First-principles data

According to r²SCAN, Ba3CrN3 [P63/m] has a volumetric mass density of 5.12 g/cm³, an energy relative to competing phases of -44 meV atom⁻¹ and an E_coh of 4.36 eV per atom.